DFT results

crystal  space group  functional  remark  energy above the convex hull [meV atom⁻¹]  crystal density [g/cm^3]
K3Pm2TbSe6  C2/m  r2SCAN+rVV10  4f levels left out  1  4.87